DFT results

| formula | space group | case | functional | remark | result |
|---|---|---|---|---|---|
| tetragonal HfTiGe | I4/mmm | (001) face, slab thickness = 7.4 Å | MACE-MPA-0 (machine-learned potential) | - | surface energy σ 1.71 J/m^2 |
| monoclinic ScCuSe₂ | C2/m | (100) face, slab thickness = 12.5 Å | PBEsol | - | surface energy σ 0.33 J/m^2 |
| orthorhombic Cu₂InSn | Pmmn | (100) face, slab thickness = 8.2 Å | HISS+SOC | - | calculated electronic band gap 0.00 eV |
| tetragonal NaFeP | P4/nmm | - | PBEsol+DMFT | - | calculated electronic band gap 0.00 eV |
| hexagonal AuGa | P6₃/mmc | (101̄0) face, slab thickness = 10.0 Å | HSE06 | - | WF 4.15 eV |
| MoN | P31c | Na substituting for Mo (site 1 of 2), 1 in 16 | HSE06 | - | density of electronic states g(E) within roughly 0.4 eV on either side of the Fermi level 0.268 states/eV per atom |
| orthorhombic La₂PdCu₃As₄ | C222 | Li-for-Cu substitution (LiCu) (4-fold site), 1/9 substitution | HSE06 | - | substitution energy E_sub -0.95 eV |
| HfZr2Se2Te4 | Cm | - | optPBE-vdW | - | average volume per atom 30.4 Å3/atom |
| monoclinic ZrSn₄S₂Se₈ | Cm | - | r2SCAN+D3(BJ)+SOC | - | effective mass of electrons 0.63 m_e |
| monoclinic Mg₂Pb₅S₇ | C2/m | neutral S vacancy (VS) (site 3 of 4), 42-site supercell, all Δμ = 0 relative to the elemental phases | LDA | doubtful: it includes the strain energy of another functional's geometry | E_f 2.35 eV |
| tetragonal MgHgZn₂Te₄ | I4̄2m | - | PET-OMat-S+D3(BJ) (machine-learned potential) | - | elastic modulus C44 23.35 GPa; maximum zone-centre phonon frequency ω_max of the modelled cell 277.9 cm^-1; Poisson's ratio (Hill) 0.327; polycrystalline longitudinal elastic wave velocity v_l 3.351 km s⁻¹; transverse sound velocity v_t of the polycrystalline aggregate 1.698 km s⁻¹; Debye characteristic temperature from elastic data 180.4 K |
| monoclinic Na₂Te₃Mo₃O₁₆ | C2 | - | HSE06 | - | cell length a 10.47 Å; b 11.43 Å; unit-cell parameter c 7.332 Å |
| Pd3In | Pm-3m | Fe substituting for Pd, 1 in 24 | r²SCAN | - | substitution energy E_sub 0.23 eV |
| monoclinic RbNa₄I₅ | C2/m | (110) face, slab thickness = 8.8 Å | r²SCAN | - | electron affinity 1.99 eV |
| Zn2SiO4 | I-42m | (101) surface, 8.1 Å film | PBEsol | - | surface energy σ 0.71 J/m^2 |
| monoclinic RbGeFBr₂ | P2₁/m | Bi-for-Ge substitution (BiGe), 1/6 substitution | N12 | doubtful: it includes the strain energy of another functional's geometry | substitution energy E_sub 1.43 eV |
| monoclinic In₈TeS₂Se₅ | Pm | - | HSE06+D3 | - | calculated minimum vertical band gap 1.302 eV |
| ZrTiSnS₆ | - | Br-for-S substitution (BrS) (site 1 of 2) in a sheet, 1/24 substitution | HSE06 | doubtful | net spin magnetisation per cell 1 μB |
| monoclinic Ba₂GeNAs | P2₁/m | (010) face, slab thickness = 8.4 Å | LDA | - | IP 2.84 eV |
| orthorhombic CaAu₂Al | Pnma | Zn-for-Al substitution (ZnAl), 1/8 substitution | r²SCAN | - | density of electronic states g(E) within roughly 0.4 eV on either side of the Fermi level 0.326 states/eV per atom |
| cubic palladium silicide | Fm3̄m | (311) face, slab thickness = 11.9 Å | HSE06 | doubtful: it includes the strain energy of another functional's geometry | surface energy σ 1.43 J/m^2 |
| monoclinic Mg₂MnCl₆ | C2/m | isolated sheet, 2-layer stack | r²SCAN | - | effective mass of electrons 1.57 m_e |
| cubic Rb₂HgC₄N₄ | - | P-for-C substitution (PC), 1/16 substitution | HSE06 | - | cell length a 9.452 Å; unit-cell parameter c 13.34 Å; average nearest-neighbor distance at the doped site 1.520 Å; change in average atomic volume 0.972 % |
| ZrTa8Nb2 | C2/m | (001) surface, 14.3 Å film | r²SCAN | - | surface energy σ 2.65 J/m^2 |